{"compound": "AsSbSe3", "space_group": "#62", "system": "(001) slab", "method": "DFT (r2SCAN)", "surface formation energy [J/m2]": 0.07}
{"compound": "hexagonal niobium disilicide", "system": "(0001) slab", "method": "DFT (LDA)", "surface formation energy [J/m2]": 2.60}